First-principles data

BLYP predicts that Nb4Zr2C3 in P-3m1 (remark: doubtful: it includes the strain energy of another functional's geometry) has an E_f of -0.55 eV/atom.

r²SCAN predicts that MnCo2Ni2 in C2/m (remark: doubtful) has an E_f of -0.04 eV/atom.

MS2 predicts that AuCa2Sb in Fm-3m has an E_f of -0.87 eV/atom.

BEEF-vdW predicts that AlWO4 in P21/c has an E_f of -2.37 eV/atom.

HSE gives Ir2Rh in P-3m1 an E_f of -0.02 eV/atom.

r2SCAN+rVV10 gives MgZnZr2Rh2 in Imma an E_f of -0.53 eV/atom.

HSE predicts that Al2RuNi in I-4m2 has an E_f of -0.53 eV/atom.

PET-OMAD-S (machine-learned potential) predicts that ordered ZnS0.4Te0.6 in I-4m2 has an E_f of -0.53 eV/atom.

MACE-MPA-0 (machine-learned potential) gives Ti4NbCu3 in P4/mmm an E_f of -0.03 eV/atom.

r2SCAN-L predicts that ordered Ga0.75Al0.25Sb in Amm2 has an E_f of -0.23 eV/atom.

r²SCAN predicts that In2ZnBaGe in Imm2 has an E_f of -0.40 eV/atom.

r²SCAN predicts that Zn3Zr4Hf in P4/mmm (remark: doubtful: it relaxed to a cell whose proportions differ from the given one's by over 8%) has an E_f of -0.23 eV/atom.

SG4 gives InAg3La2 in Cm an E_f of -0.35 eV/atom.

MS-PBEl gives Mg4Bi2O in I4/mmm an E_f of -0.85 eV/atom.

GGA-PBEsol predicts that Fe2Sn3Si in I4mm has an E_f of 0.00 eV/atom.

MS2 gives Ga3CuAs2Se2 in P-4m2 (remark: doubtful: it includes the strain energy of another functional's geometry) an E_f of -0.38 eV/atom.